Computed values

PBEsol on HSE06 geometries predicts that a phosphorus-on-indium antisite neighboring a phosphorus-on-indium antisite in zincblende indium phosphide (space group F-43m, #216) (charge +1, spin 1/2, about C1 symmetry, nucleus: P with 3 P at 2.18 to 2.26 Å, part of the defect, 2.63 Å from the atom with the most spin) (remark: this charge is never the stable one; the isotropic part lacks core polarization; in a test radical the isotropic part was over 25% off the all-electron value) has an isotropic component of the phosphorus-31 hyperfine tensor of 1491 MHz and a ³¹P dipolar HFC A_dip (A∥ = A_iso + 2A_dip) of 52.1 MHz.
PBEsol on HSE06 geometries predicts that Ga on P's site in zinc-blende GaP (space group F-43m) (charge -1, spin 1/2, about Cs symmetry, nucleus: P with 4 Ga at 2.35 to 2.41 Å, 3.78 Å from the atom with the most spin, mean of 2 alike) (remark: the isotropic part lacks core polarization; in a test radical the isotropic part was over 25% off the all-electron value) has an isotropic component of the phosphorus-31 hyperfine tensor of 57.7 MHz and a ³¹P dipolar HFC A_dip (A∥ = A_iso + 2A_dip) of 17.0 MHz.
HSE06 gives a silicon vacancy neighboring phosphorus replacing silicon in hafnon (hafnium silicate) (charge 0, spin 1/2, about C1 symmetry, nucleus: P with 4 O at 1.54 to 1.55 Å, part of the defect, 4.4 Å from the atom with the most spin) (remark: the isotropic part lacks core polarization) an isotropic component of the phosphorus-31 hyperfine tensor of -0.25 MHz and a ³¹P dipolar HFC A_dip (A∥ = A_iso + 2A_dip) of 0.43 MHz.